Simulation summary

Calculations on an In atom (bonded to 5 O and 1 H; to 6 O without the defect; 2.01 Å from the defect) at an O vacancy holding one H (charge +1; as H on metal; the missing O was bonded to 4 In; nearest metals In at 2.1 Å, In at 2.3 Å, In at 2.5 Å, In at 2.6 Å and Ga at 3.3 Å) in amorphous oxide with a metal composition of In:Ga:Zn = 4:1:1 with LAK on r2SCAN geometries (remark: such values missed their lab check, which had only other elements; a learned potential made the glass; the sign means little, as η is near 1) yield a ¹¹⁵In C_Q of 176 MHz.